Calculated properties

harmonic transition-state theory on rev-vdW-DF2 gives the surface reaction SiH2Cl2(a) → SiH2Cl(a) + Cl(a) on the Si termination of HfSi(210) (unit cell axes b < c < a) (remark: this method missed its lab check on barriers; it probably has a faster way to split) a log10(k1/s⁻¹), forward step, T = 200 °C of 10.7, a log10(k1/s⁻¹), forward step, T = 300 °C of 11.0, a log10(k1/s⁻¹), forward step, T = 400 °C of 11.2, a log10 of the reverse rate constant in s⁻¹ at 300 °C, per site at unit coverages of 5.9 and a base-10 logarithm of the reactive sticking coefficient at 300 °C of 0.0.
harmonic transition-state theory on r2SCAN+rVV10//rev-vdW-DF2 predicts that the reaction SiH2OCH3* → SiHOCH3* + H* on Si-terminated ZrSi2(021) (axes c < a < b) (remark: the same calculation in rev-vdW-DF2 missed its lab check on barriers) has a log10(k1/s⁻¹), forward step, T = 200 °C of 7.4, a log10(k1/s⁻¹), forward step, T = 300 °C of 8.3, a log10(k1/s⁻¹), forward step, T = 400 °C of 8.9 and a log10 of the reverse rate constant in s⁻¹ at 300 °C, per site at unit coverages of 7.1.
harmonic transition-state theory on optB88-vdW//rev-vdW-DF2 predicts that scission of surface-bound CH3C(C)CO into surface-bound CH3CC and CO on Ru(0001) (remark: the same calculation in rev-vdW-DF2 missed its lab check on barriers) has a log10(k1/s⁻¹), forward step, T = 200 °C of 5.6, a log10(k1/s⁻¹), forward step, T = 300 °C of 7.0, a log10(k1/s⁻¹), forward step, T = 400 °C of 8.1 and a log10 of the reverse rate constant in s⁻¹ at 300 °C, per site at unit coverages of 0.4.
harmonic transition-state theory on rev-vdW-DF2 gives the reaction CHCCH* + O* → CHCC* + OH* on Mo(111) (remark: this method missed its lab check on barriers) a log10 of the forward reaction rate per site in s⁻¹ at unit coverages and 200 °C of 1.0, a log10 of the forward reaction rate per site in s⁻¹ at unit coverages and 300 °C of 3.2, a log10 of the forward reaction rate per site in s⁻¹ at unit coverages and 400 °C of 4.7 and a log10 of the reverse rate constant in s⁻¹ at 300 °C, per site at unit coverages of 5.5.
harmonic transition-state theory on r2SCAN+rVV10//rev-vdW-DF2 gives the reaction Ir(EtCp)(CO)2* + O* → Ir(cyclo[C(CHCH3)CHCHCHCH])(CO)2* + OH* on Ir(111) (remark: the same calculation in rev-vdW-DF2 missed its lab check on barriers) a log10 of the forward reaction rate per site in s⁻¹ at unit coverages and 200 °C of 2.2, a log10 of the forward reaction rate per site in s⁻¹ at unit coverages and 300 °C of 4.1, a log10 of the forward reaction rate per site in s⁻¹ at unit coverages and 400 °C of 5.5 and a log10 of the reverse rate constant in s⁻¹ at 300 °C, per site at unit coverages of -0.3.
harmonic transition-state theory on r2SCAN+rVV10//rev-vdW-DF2 predicts that SiF3I(ads) → SiF2I(ads) + F(ads) on Si-terminated Mo3Si(110) (remark: the same calculation in rev-vdW-DF2 missed its lab check on barriers; DFT didn't follow the whole path) has a log10(k1/s⁻¹), forward step, T = 200 °C of 3.0, a log10(k1/s⁻¹), forward step, T = 300 °C of 4.6, a log10(k1/s⁻¹), forward step, T = 400 °C of 5.7, a log10 of the reverse rate constant in s⁻¹ at 300 °C, per site at unit coverages of -2.4 and a base-10 logarithm of the reactive sticking coefficient at 300 °C of -7.3.
harmonic transition-state theory on RPBE//rev-vdW-DF2 predicts that the reaction Ir(C2H4)(Cp)* → Ir(C2H4)* + (Cp)* on Al/Ir-terminated IrAl(110) has a log10(k1/s⁻¹), forward step, T = 200 °C of 6.6, a log10(k1/s⁻¹), forward step, T = 300 °C of 7.7, a log10(k1/s⁻¹), forward step, T = 400 °C of 8.5 and a log10 of the reverse rate constant in s⁻¹ at 300 °C, per site at unit coverages of 5.2.
harmonic transition-state theory on optB88-vdW//rev-vdW-DF2 predicts that Rh(CH2CHCH2)(CO)2* → Rh(CH2CHCH)(CO)2* + H* on Rh(111) (remark: the same calculation in rev-vdW-DF2 missed its lab check on barriers) has a log10(k1/s⁻¹), forward step, T = 200 °C of 4.6, a log10(k1/s⁻¹), forward step, T = 300 °C of 5.9, a log10(k1/s⁻¹), forward step, T = 400 °C of 6.8, a log10 of the reverse rate constant in s⁻¹ at 300 °C, per site at unit coverages of 5.1 and a base-10 logarithm of the reactive sticking coefficient at 300 °C of 0.0.
harmonic transition-state theory on rev-vdW-DF2 predicts that AlClI(ads) → AlI(ads) + Cl(ads) on Al-terminated θ-phase CuAl2(001) (remark: this method missed its lab check on barriers) has a log10(k1/s⁻¹), forward step, T = 200 °C of 9.0, a log10(k1/s⁻¹), forward step, T = 300 °C of 9.6, a log10(k1/s⁻¹), forward step, T = 400 °C of 10.1 and a log10 of the reverse rate constant in s⁻¹ at 300 °C, per site at unit coverages of 10.4.
harmonic transition-state theory on rev-vdW-DF2 gives the reaction SiClCH3(a) → SiCH3(a) + Cl(a) on RhSi(011) in the MnP structure with Si termination (axes b < a < c) (remark: this method missed its lab check on barriers) a log10(k1/s⁻¹), forward step, T = 200 °C of 10.4, a log10(k1/s⁻¹), forward step, T = 300 °C of 10.8, a log10(k1/s⁻¹), forward step, T = 400 °C of 11.1 and a log10 of the reverse rate constant in s⁻¹ at 300 °C, per site at unit coverages of 10.1.
harmonic transition-state theory on rev-vdW-DF2 gives the reaction Al(CH3CH(CH2)CH3)3Cl* + TiCl3* → Al(CH3CH(CH2)CH3)2Cl* + Ti(CH3CH(CH2)CH3)Cl3* on Al-terminated γ-TiAl(110) (remark: this method missed its lab check on barriers) a log10 of the forward reaction rate per site in s⁻¹ at unit coverages and 200 °C of 5.5, a log10 of the forward reaction rate per site in s⁻¹ at unit coverages and 300 °C of 6.7, a log10 of the forward reaction rate per site in s⁻¹ at unit coverages and 400 °C of 7.5 and a log10 of the reverse rate constant in s⁻¹ at 300 °C, per site at unit coverages of 2.1.
harmonic transition-state theory on r2SCAN+rVV10//rev-vdW-DF2 gives the reaction TaCp(CO)* → Ta(CO)* + (Cp)* on N-terminated ε-TaN(10-11) (remark: the same calculation in rev-vdW-DF2 missed its lab check on barriers; no saddle, and the path may rise further) a log10(k1/s⁻¹), forward step, T = 200 °C of -3.6, a log10(k1/s⁻¹), forward step, T = 300 °C of -0.8, a log10(k1/s⁻¹), forward step, T = 400 °C of 1.2 and a log10 of the reverse rate constant in s⁻¹ at 300 °C, per site at unit coverages of 9.8.
harmonic transition-state theory on r2SCAN+rVV10//rev-vdW-DF2 predicts that H* + MoCl2* → HCl* + MoCl* on Si-terminated tetragonal MoSi2(112) (remark: the same calculation in rev-vdW-DF2 missed its lab check on barriers) has a log10 of the forward reaction rate per site in s⁻¹ at unit coverages and 200 °C of -6.8, a log10 of the forward reaction rate per site in s⁻¹ at unit coverages and 300 °C of -3.1, a log10 of the forward reaction rate per site in s⁻¹ at unit coverages and 400 °C of -0.6 and a log10 of the reverse rate constant in s⁻¹ at 300 °C, per site at unit coverages of 10.7.
harmonic transition-state theory on optB88-vdW//rev-vdW-DF2 predicts that the dissociation step *Al(CH2CHCH2)I → *AlI + *CH2CHCH2 on the (110) facet of NiAl terminated by both Al and Ni (remark: the same calculation in rev-vdW-DF2 missed its lab check on barriers; the saddle has no imaginary mode on a rigid slab) has a log10(k1/s⁻¹), forward step, T = 200 °C of 6.2, a log10(k1/s⁻¹), forward step, T = 300 °C of 7.1, a log10(k1/s⁻¹), forward step, T = 400 °C of 7.8 and a log10 of the reverse rate constant in s⁻¹ at 300 °C, per site at unit coverages of 10.5.
harmonic transition-state theory on optB88-vdW//rev-vdW-DF2 predicts that the reaction HI* → H* + I* on Ni/Si-terminated NiSi(010) (axes b < a < c) (remark: the same calculation in rev-vdW-DF2 missed its lab check on barriers; no saddle was found on the path) has a log10(k1/s⁻¹), forward step, T = 200 °C of 12.9, a log10(k1/s⁻¹), forward step, T = 300 °C of 13.1, a log10(k1/s⁻¹), forward step, T = 400 °C of 13.1, a log10 of the reverse rate constant in s⁻¹ at 300 °C, per site at unit coverages of 0.0 and a base-10 logarithm of the reactive sticking coefficient at 300 °C of 0.0.
harmonic transition-state theory on r2SCAN+rVV10//rev-vdW-DF2 predicts that the reaction CH3N(CH3)CHCH(CH3)O* → CH3N(CH2)CHCH(CH3)O* + H* on Si-terminated NiSi2(111) (remark: the same calculation in rev-vdW-DF2 missed its lab check on barriers; no saddle was found on the path) has a log10(k1/s⁻¹), forward step, T = 200 °C of 5.4, a log10(k1/s⁻¹), forward step, T = 300 °C of 6.8, a log10(k1/s⁻¹), forward step, T = 400 °C of 7.8 and a log10 of the reverse rate constant in s⁻¹ at 300 °C, per site at unit coverages of 2.9.
harmonic transition-state theory on RPBE//rev-vdW-DF2 predicts that the reaction Al(Cp)* → Al* + (Cp)* on Al-terminated RuAl(100) (remark: DFT didn't follow the whole path) has a log10(k1/s⁻¹), forward step, T = 200 °C of 6.4, a log10(k1/s⁻¹), forward step, T = 300 °C of 7.3, a log10(k1/s⁻¹), forward step, T = 400 °C of 8.1, a log10 of the reverse rate constant in s⁻¹ at 300 °C, per site at unit coverages of 6.7 and a base-10 logarithm of the reactive sticking coefficient at 300 °C of -5.1.
harmonic transition-state theory on rev-vdW-DF2 predicts that the reaction Cu(cod)* + O* → Cu* + cyclo[CH(O)CH2CH2CHCHCH2CH2CH]* on Cu(111) (cod: 1,5-cyclooctadiene) (remark: this method missed its lab check on barriers; the saddle is only one stage's, and another may be higher; the barrier may be too low, as DFT didn't follow the whole path; DFT didn't follow the whole path) has a log10 of the forward reaction rate per site in s⁻¹ at unit coverages and 200 °C of -1.4, a log10 of the forward reaction rate per site in s⁻¹ at unit coverages and 300 °C of 0.9, a log10 of the forward reaction rate per site in s⁻¹ at unit coverages and 400 °C of 2.5 and a log10 of the reverse rate constant in s⁻¹ at 300 °C, per site at unit coverages of 9.2.
harmonic transition-state theory on RPBE//rev-vdW-DF2 gives the reaction Mo((CH3)3CNH2)((CH3)3CN)N* → Mo((CH3)3CN)N* + (CH3)3CNH2* on Mo/N-terminated β-Mo2N(001) a log10(k1/s⁻¹), forward step, T = 200 °C of 3.7, a log10(k1/s⁻¹), forward step, T = 300 °C of 5.5 and a log10(k1/s⁻¹), forward step, T = 400 °C of 6.7.
harmonic transition-state theory on r2SCAN+rVV10//rev-vdW-DF2 gives the surface reaction SiBrI3(a) → SiBrI2(a) + I(a) on the Si termination of TiSi(210) (unit cell axes b < c < a) (remark: the same calculation in rev-vdW-DF2 missed its lab check on barriers; an adsorbate has partly split; it probably has a faster way to split; further bonds break past the saddle) a log10(k1/s⁻¹), forward step, T = 200 °C of 10.7, a log10(k1/s⁻¹), forward step, T = 300 °C of 10.9 and a log10(k1/s⁻¹), forward step, T = 400 °C of 11.1.
harmonic transition-state theory on rev-vdW-DF2 predicts that the W(110) surface reaction step WBr5(s) + BH2(s) → WBr4(s) + BH2Br(s), with (s) denoting an adsorbed surface species (remark: this method missed its lab check on barriers; only an estimate, as no saddle converged) has a log10 of the forward reaction rate per site in s⁻¹ at unit coverages and 200 °C of 11.3, a log10 of the forward reaction rate per site in s⁻¹ at unit coverages and 300 °C of 11.7, a log10 of the forward reaction rate per site in s⁻¹ at unit coverages and 400 °C of 12.0 and a log10 of the reverse rate constant in s⁻¹ at 300 °C, per site at unit coverages of 10.7.
harmonic transition-state theory on RPBE//rev-vdW-DF2 gives the reaction ScHBr2* + H* → ScBr2* + H2* on Al/Sc-terminated Al3Sc(111) (remark: the saddle is only one stage's, and another may be higher; DFT didn't follow the whole path) a log10 of the forward reaction rate per site in s⁻¹ at unit coverages and 200 °C of 4.5, a log10 of the forward reaction rate per site in s⁻¹ at unit coverages and 300 °C of 6.0, a log10 of the forward reaction rate per site in s⁻¹ at unit coverages and 400 °C of 7.1 and a log10 of the reverse rate constant in s⁻¹ at 300 °C, per site at unit coverages of 8.9.
harmonic transition-state theory on optB88-vdW//rev-vdW-DF2 gives the reaction SiOCH(CH3)2* → CH3CH(CH3)O* + Si* on Si-terminated C54-TiSi2(111) (remark: the same calculation in rev-vdW-DF2 missed its lab check on barriers) a log10(k1/s⁻¹), forward step, T = 200 °C of 3.4, a log10(k1/s⁻¹), forward step, T = 300 °C of 4.9 and a log10(k1/s⁻¹), forward step, T = 400 °C of 6.0.
harmonic transition-state theory on r2SCAN+rVV10//rev-vdW-DF2 gives the elementary step *SiH2N(C(CH3)(NCH3))(CH3) → *SiHN(C(CH3)(NCH3))(CH3) + *H over CoSi2(111) (Si-terminated) (remark: the same calculation in rev-vdW-DF2 missed its lab check on barriers) a log10(k1/s⁻¹), forward step, T = 200 °C of 6.3, a log10(k1/s⁻¹), forward step, T = 300 °C of 7.4, a log10(k1/s⁻¹), forward step, T = 400 °C of 8.1 and a log10 of the reverse rate constant in s⁻¹ at 300 °C, per site at unit coverages of 5.5.